Calculated properties

tetragonal CaO (space group I4/mmm, #139), neutral lithium in an interstitial position, under +3% of biaxial strain in the (001) plane, 32-atom cell | PBEsol+D3(BJ) (remark: doubtful) | net μ_spin per cell: 0.183 Bohr magnetons | maximum site-projected spin moment: 0.006 Bohr magnetons
WS2, nitrogen-for-sulfur substitution in a sheet, 1 in 24 | PBEsol | net μ_spin per cell: 1 Bohr magnetons | maximum site-projected spin moment: 0.215 Bohr magnetons